Computed values

| crystal | symmetry | system | theory | remark | result |
|---|---|---|---|---|---|
| Sc3Cu4Si2 | P-62m | - | GGA-PBEsol | - | density of states within about 0.2 eV of the Fermi level 0.559 states/eV per atom; shear modulus (Hill average) 67.78 GPa; Young's modulus (Hill average) 171.5 GPa; elastic constant C11 196.4 GPa; elastic constant C12 66.21 GPa; elastic constant C13 96.49 GPa |
| LaZn2GaAl | Imm2 | - | rMS-RPBEl | - | density of states within about 0.2 eV of the Fermi level 0.278 states/eV per atom |
| Ag2Cu3 | C2/m | on the lattice of Pd2Cu3 | r²SCAN | - | density of states within about 0.2 eV of the Fermi level 0.265 states/eV per atom; Drude plasma energy (mean over directions) 9.189 eV; resistivity times mean free path, ρλ (mean over directions) 7.448 10⁻¹⁶ Ω m² |
| V5TaIr2 | P-4m2 | - | AM05 | - | density of states within about 0.2 eV of the Fermi level 0.686 states/eV per atom |
| SrAuCuSi2 | I-4m2 | - | WC | - | density of states within about 0.2 eV of the Fermi level 0.311 states/eV per atom |
| ZrSn2Te6 | C2/m | - | BEEF-vdW | doubtful: it relaxed to a cell whose proportions differ from the given one's by over 8% | density of states within about 0.2 eV of the Fermi level 0.596 states/eV per atom |
| Pt2CuAl | P4/mmm | - | DFT-LDA | - | density of states within about 0.2 eV of the Fermi level 0.182 states/eV per atom; mean Fermi velocity 5.916 10⁵ m/s |
| BaPt2As | I-42d | -3% [110] uniaxial strain, lateral dimensions fixed | r2SCAN+SOC | - | density of states within about 0.2 eV of the Fermi level 0.299 states/eV per atom; uniaxial stress, positive in tension -2.805 GPa |